DFT results

At the r²SCAN level, tetragonal MgBi2O6 [No. 136] (+3% uniaxial strain along [001], other dimensions held) shows a frequency of the lowest Γ-point optical mode (negative values denote imaginary frequencies) of 69.25 cm-1.